First-principles data

Task: estimate the r2SCAN+rVV10 result for the (111) surface of Hg3Cd8OsTe12 in P1.
Answer: surface energy 0.34 J/m2

Q: What does r2SCAN+rVV10 give for a (110)-oriented surface of CdBeTe₂ in I4̄2d, No. 122?
A: The surface energy is 0.45 J/m2.

Q: What does r2SCAN+rVV10 give for the (121) surface of AgCuZnGeTe4 in I-4?
A: The surface energy is 0.48 J/m2.

Q: What does r2SCAN+U give for a (010)-oriented surface of nickel(II) pyrovanadate in P2₁/c, No. 14?
A: The surface energy is 0.72 J/m2.

Task: estimate the r2SCAN+rVV10 result for a (123)-oriented surface of Sc₅MgAu₆ in Immm, No. 71.
Answer: surface energy 1.39 J/m2

Q: What does r2SCAN+rVV10 give for a (100)-oriented surface of Ra₃Sb₄ in Fdd2, No. 43?
A: The surface energy is 0.48 J/m2.

Task: estimate the r2SCAN meta-GGA result for a (010)-oriented surface of NbW₄ in C2/m, No. 12.
Answer: surface energy 3.29 J/m2

Q: What does r2SCAN+rVV10 give for the (130) surface of β-MoB in Cmcm?
A: The surface energy is 3.14 J/m2.